DFT results

With r2SCAN meta-GGA, we obtain for the 193Ir Mössbauer effect in SrY3Ir (P21/m, No. 11) a quadrupole splitting (Ir) of -3.89 mm/s, a field gradient Vzz (Ir) of -24.6 ×10²¹ V/m² and a field gradient's asymmetry (Ir) of 0.39.
With r2SCAN meta-GGA, we obtain for the 197Au Mössbauer effect in Ca3Ni8Au (R3m, No. 160) a quadrupole splitting (Au) of -0.04 mm/s, a field gradient Vzz (Au) of -0.39 ×10²¹ V/m² and a field gradient's asymmetry (Au) of 0.00.